crystal	system	theory	remark	bond dissociation energy at 0 K [eV]
dissociation of HfCl2Br2 into HfCl2Br and Br in the gas phase	-	r2SCAN-D4//ωB97X-D3(BJ)	not checked against measurements	4.57
gas-phase dissociation SnCl4(PMe3) → SnCl3(PMe3) + Cl	-	ωB97M-V//ωB97X-D3(BJ)	not checked against measurements	3.38
gas-phase dissociation Ta(NtBu)(NEt2)2 → Ta(NtBu)(NEt2) + NEt2	-	ωB97M-V//ωB97X-D3(BJ)	not checked against measurements	3.96
dissociation of SeOF4 into SeF4 and O in the gas phase	-	ωB97M-V//ωB97X-D3(BJ)	not checked against measurements	1.74
gas-phase dissociation SiHMeCl → SiHCl + CH3	-	r2SCAN-D4//ωB97X-D3(BJ)	not checked against measurements	2.59
gas-phase dissociation SiF3(hfac) → SiF3 + hfac	hfac: hexafluoroacetylacetonato	PBE0-D3(BJ)//ωB97X-D3(BJ)	not checked against measurements	4.45
unimolecular gas-phase decomposition of SiH2(OH)2 to SiH2(OH) + OH	-	r2SCAN-D4//ωB97X-D3(BJ)	not checked against measurements	5.35
gas-phase dissociation AlH2(NMe2) → AlH(NMe2) + H	-	PBE0-D3(BJ)//ωB97X-D3(BJ)	not checked against measurements	3.43
dissociation of GeBr2I2 into GeBrI2 and Br in the gas phase	-	r2SCAN-D4//ωB97X-D3(BJ)	not checked against measurements	2.88
gas-phase dissociation Ta(NtBu)(NMe2)2 → Ta(NMe2)2 + NtBu	-	r2SCAN-D4//ωB97X-D3(BJ)	not checked against measurements	6.00
gas-phase dissociation SiMeBr3 → SiMeBr2 + Br	-	B2GP-PLYP-D3(BJ)//ωB97X-D3(BJ)	not checked against measurements	3.91
gas-phase dissociation MoO(acac)2 → Mo(acac)2 + O	acac: acetylacetonato	PBE0-D3(BJ)//ωB97X-D3(BJ)	not checked against measurements	5.70
gas-phase dissociation HfF(NMe2) → HfF + NMe2	-	PBE0-D3(BJ)//ωB97X-D3(BJ)	not checked against measurements	3.82
dissociation of SiHBr into SiH and Br in the gas phase	-	ωB97M-V//ωB97X-D3(BJ)	not checked against measurements	3.75
the gas-phase dissociation GaMe2(dmae) → GaMe(dmae) + CH3	dmae: 2-dimethylaminoethoxo	B2GP-PLYP-D3(BJ)//ωB97X-D3(BJ)	not checked against measurements	3.27
dissociation of MoH2Cl3 into MoH2Cl2 and Cl in the gas phase	-	B2GP-PLYP-D3(BJ)//ωB97X-D3(BJ)	not checked against measurements	3.35
dissociation of HfO(OH)2 into Hf(OH)2 and O in the gas phase	-	B2GP-PLYP-D3(BJ)//ωB97X-D3(BJ)	not checked against measurements	6.94
dissociation of FeF2 into FeF and F in the gas phase	-	B2GP-PLYP-D3(BJ)//ωB97X-D3(BJ)	not checked against measurements; a ground state's spin is unsure	5.69
gas-phase dissociation InH2(OSiMe3) → InH2 + OSiMe3	-	r2SCAN-D4//ωB97X-D3(BJ)	not checked against measurements	3.91
the gas-phase dissociation WHF3 → WHF2 + F	-	PBE0-D3(BJ)//ωB97X-D3(BJ)	not checked against measurements; a ground state's spin is unsure	5.45
gas-phase dissociation MoCl4(NEtMe) → MoCl3(NEtMe) + Cl	-	PBE0-D3(BJ)//ωB97X-D3(BJ)	not checked against measurements	2.34
the gas-phase dissociation GeH2(SMe2) → GeH(SMe2) + H	-	CCSD(T)//ωB97X-D3(BJ)	not checked against measurements	2.99
gas-phase dissociation TaCl5(SMe2) → TaCl5 + Me2S	-	ωB97M-V//ωB97X-D3(BJ)	not checked against measurements	0.95
gas-phase dissociation SiH3(iPr-amd) → SiH3 + iPr-amd	iPr-amd: N,N'-diisopropylacetamidinato	B2GP-PLYP-D3(BJ)//ωB97X-D3(BJ)	not checked against measurements	3.97
gas-phase dissociation Ir(EtCp)(cod) → Ir(cod) + EtCp	cod: 1,5-cyclooctadiene	PBE0-D3(BJ)//ωB97X-D3(BJ)	not checked against measurements	4.96
dissociation of MoOFCl into MoOCl and F in the gas phase	-	B2GP-PLYP-D3(BJ)//ωB97X-D3(BJ)	not checked against measurements	5.63
gas-phase dissociation Me2C=CH2 → CH3C(CH2)2 + H	parent molecule: isobutene	B2GP-PLYP-D3(BJ)//ωB97X-D3(BJ)	not checked against measurements	3.71
the gas-phase dissociation InCl(NH2) → InCl + NH2	-	PBE0-D3(BJ)//ωB97X-D3(BJ)	not checked against measurements	0.93
dissociation of AlFCl into AlF and Cl in the gas phase	-	B2GP-PLYP-D3(BJ)//ωB97X-D3(BJ)	not checked against measurements	2.89
gas-phase dissociation MoCl(NMe2) → MoCl + NMe2	-	PBE0-D3(BJ)//ωB97X-D3(BJ)	not checked against measurements	2.92
gas-phase dissociation SbCl2(OMe) → SbCl2 + OCH3	-	ωB97M-V//ωB97X-D3(BJ)	not checked against measurements	3.05
unimolecular gas-phase decomposition of RuBr(CO)3 to RuBr(CO)2 + CO	-	CCSD(T)//ωB97X-D3(BJ)	not checked against measurements	1.22